Compound  Space group  Theory  Hole eff. mass (directional harmonic avg.) [m_0]
HgZn7S6Se2  No. 156  r2SCAN-L  0.619